Within ωB97M-V//ωB97X-D3(BJ), an intermediate of the gas-phase ligand exchange Ta((CH3)3CN)(N(CH3)2)3 + SiH2Cl2 → Ta((CH3)3CN)(N(CH3)2)2Cl + SiH2ClN(CH3)2 (total spin 0, having both the existing and the new bonds) (remark: not checked against measurements) is found to have a relative enthalpy ΔH at 298 K (isolated reactants taken as zero) of -40.4 kJ/mol.

Within PBE0-D3(BJ)//ωB97X-D3(BJ) (ωB97X-V for some structures), the entrance-channel complex of the gas-phase ReCl₅ + Si₂H₆ → Re(SiH₃)Cl₄ + SiH₃Cl silylation (multiplicity = 3) (remark: not checked against measurements; strong spin-orbit coupling is left out) is found to have a relative enthalpy ΔH at 298 K (isolated reactants taken as zero) of -15.0 kJ/mol.

Within PBE0-D3(BJ)//ωB97X-D3(BJ), the entrance-channel complex of the gas-phase ZrH₂Cl₂ + BH₃ → ZrH₃Cl + BH₂Cl exchange reaction (calculated as a singlet) (remark: not checked against measurements) is found to have a relative enthalpy ΔH at 298 K (isolated reactants taken as zero) of -249.6 kJ/mol.

the reactant complex of the gas-phase ligand exchange Ta(CH3)3Cl2 + Zn(C2H5)2 → Ta(C2H5)(CH3)3Cl + Zn(C2H5)Cl (singlet) was studied in r²SCAN-D4//ωB97X-D3(BJ) (remark: not checked against measurements), where its relative enthalpy ΔH at 298 K (isolated reactants taken as zero) equals -11.9 kJ/mol.

Within PW6B95-D3(BJ)//ωB97X-D3(BJ), the post-reactive complex in the gas-phase abstraction reaction of O atoms with IrH(CO)₄ to give Ir(CO)₄ and OH (multiplicity = 3) (remark: not checked against measurements; strong spin-orbit coupling is left out) is found to have a relative enthalpy ΔH at 298 K (isolated reactants taken as zero) of -141.6 kJ/mol.

the reactant complex of the gas-phase abstraction Ir(acac)3 + OH → Ir(CH3C(O)CHC(CH2)O)(acac)2 + H2O (doublet; acac: acetylacetonate) was studied in r²SCAN-D4//ωB97X-D3(BJ) (remark: not checked against measurements), where its relative enthalpy ΔH at 298 K (isolated reactants taken as zero) equals -56.7 kJ/mol.

Within r²SCAN-D4//ωB97X-D3(BJ), the reactant complex of the gas-phase oxidative addition Ir(Me-amd)(CO) + H₂O → IrH(Me-amd)(OH)(CO) (Me-amd = N,N'-dimethylacetamidinate) (singlet; Me-amd: N,N'-dimethylacetamidinate) (remark: not checked against measurements) is found to have a relative enthalpy ΔH at 298 K (isolated reactants taken as zero) of -103.4 kJ/mol.

the reactant complex of the gas-phase reaction Mo(N(CH3)2)4 + C6H5OH → Mo(OC6H5)(N(CH3)2)3 + HN(CH3)2 (singlet; second reactant: a molecular model of a phenolic hydroxyl; surface modeled: an oxidised carbon mask, or a resist) was studied in ωB97M-V//ωB97X-D3(BJ) (remark: not checked against measurements), where its relative enthalpy ΔH at 298 K (isolated reactants taken as zero) equals -33.0 kJ/mol.